DFT results

Compound, Symmetry, Case, Method, Remark, Result
Zn4SnGeO8, C2/m, -, r2SCAN, doubtful, harmonic average of the effective mass of holes over crystal directions 2.491 m₀
Ba2Ca2PBiS, #107, -, r2SCAN, -, harmonic average of the effective mass of holes over crystal directions 0.301 m₀
C6H11AuCl2S3, #19, "ε_[001] = +1%, uniaxial", rVV10, -, harmonic average of the effective mass of holes over crystal directions 4.944 m₀; total energy per atom referenced to zero strain 0.062 meV per atom; axial stress under uniaxial loading (tensile positive) 0.163 GPa
Zn5CdS6, #146, "ε_[11-20] = +3%, uniaxial", SOGGA, -, harmonic average of the effective mass of holes over crystal directions 0.409 m₀
C12H4F4Cl2O2, #2, -, GAM, -, harmonic average of the effective mass of holes over crystal directions 2.657 m₀
Ge5Se2I6, #12, -, r2SCAN+rVV10, -, harmonic average of the effective mass of holes over crystal directions 0.664 m₀
BiZnBaNa, #216, -, r2SCAN, doubtful, harmonic average of the effective mass of holes over crystal directions 0.805 m₀
Al2ZnO4 spinel, -, "+3.6% equibiaxial strain in (111), other strain components zero", r2SCAN, -, harmonic average of the effective mass of holes over crystal directions 0.899 m₀; total energy per atom referenced to zero strain 36.48 meV per atom; mean biaxial stress (tension positive) 16.24 GPa
B7As3Sb4, #146, "-3.6% equibiaxial strain in (0001), other strain components zero", mTASK, -, harmonic average of the effective mass of holes over crystal directions 0.195 m₀
Ba2CdO3, Pnma, -, PBEsol, -, harmonic average of the effective mass of holes over crystal directions 1.817 m₀
MgBaAsO4F, #15, -, HSE06, doubtful, harmonic average of the effective mass of holes over crystal directions 2.354 m₀
La2Si2O7, #12, -, PBEsol+SOC, doubtful, harmonic average of the effective mass of holes over crystal directions 1.269 m₀
Rb2SBr4, #139, -, PBEsol, doubtful: two programs disagree under PBEsol, harmonic average of the effective mass of holes over crystal directions 5.733 m₀
RhHfLiGe, #216, -, r2SCAN, -, harmonic average of the effective mass of holes over crystal directions 0.547 m₀; polycrystalline shear modulus in the Voigt-Reuss-Hill approximation 69.87 GPa; Young's modulus (Voigt–Reuss–Hill average) 181.8 GPa; stiffness matrix element C11 204.3 GPa; stiffness matrix element C12 126.9 GPa
FeLiBr2I2, #5, +1.5% isotropic strain within the (001) plane, vdW-DF2, -, harmonic average of the effective mass of holes over crystal directions 2.688 m₀; maximum local spin moment 3.535 Bohr magnetons
Al3Ga2InAs6, #156, "ε_[11-20] = +1.6%, uniaxial", AK13, -, harmonic average of the effective mass of holes over crystal directions 0.370 m₀
CsCN, #59, -, PBEsol, doubtful, harmonic average of the effective mass of holes over crystal directions 2.019 m₀
W3S2Se2Te2, #156, external pressure of 1 GPa, rev-vdW-DF2, -, harmonic average of the effective mass of holes over crystal directions 1.009 m₀
Ga2ScYN4, #160, -, PBEsol, -, harmonic average of the effective mass of holes over crystal directions 0.556 m₀
AgSrTeBr, #129, in the unit cell of SrAgTeCl, TPSS, -, harmonic average of the effective mass of holes over crystal directions 0.474 m₀
Zn2HgCdS4, #39, -, N12, -, harmonic average of the effective mass of holes over crystal directions 0.341 m₀; ΔE vs. I-4 order 4.049 meV per atom
ZrSrTeO6, #149, external pressure of 3 GPa, LDA, -, harmonic average of the effective mass of holes over crystal directions 5.205 m₀
ScKS2, #5, in the unit cell of KAlS2, r2SCAN, doubtful, harmonic average of the effective mass of holes over crystal directions 1.928 m₀
BNH2, P43212, at 0.5 GPa, LDA, -, harmonic average of the effective mass of holes over crystal directions 7.208 m₀
C6H2F4O2, P21/c, +1% biaxial strain in the (010) plane, HSE06+D3(BJ), doubtful, harmonic average of the effective mass of holes over crystal directions 3.212 m₀
Zn2P2O7, #14, -, PBEsol, doubtful, harmonic average of the effective mass of holes over crystal directions 1.894 m₀
LuLaRb2Te4, #10, -, r2SCAN, -, harmonic average of the effective mass of holes over crystal directions 0.426 m₀; polycrystalline shear modulus in the Voigt-Reuss-Hill approximation 16.93 GPa; Young's modulus (Voigt–Reuss–Hill average) 42.36 GPa; polycrystalline Poisson's ratio ν (Hill average) 0.251; vL (polycrystal) 3.097 km s⁻¹
C5H8NO3PS, P21/c, -, r2SCAN+D3(BJ), doubtful, harmonic average of the effective mass of holes over crystal directions 4.962 m₀
C9H4IN3S2, #14, -, r2SCAN+D3(BJ), -, harmonic average of the effective mass of holes over crystal directions 7.023 m₀
beta-V2Zn2O7, -, "[010], [100] shear strain component = +5.4%", r2SCAN, doubtful, harmonic average of the effective mass of holes over crystal directions 2.393 m₀
C7H7BrN2S, P-1, at 2 GPa, rVV10, -, harmonic average of the effective mass of holes over crystal directions 2.736 m₀
PbCdF4, C2/m, on the lattice of PbCuF4, r2SCAN, -, harmonic average of the effective mass of holes over crystal directions 3.840 m₀; polycrystalline shear modulus in the Voigt-Reuss-Hill approximation 19.31 GPa; Young's modulus (Voigt–Reuss–Hill average) 52.54 GPa; polycrystalline Poisson's ratio ν (Hill average) 0.360; vL (polycrystal) 3.502 km s⁻¹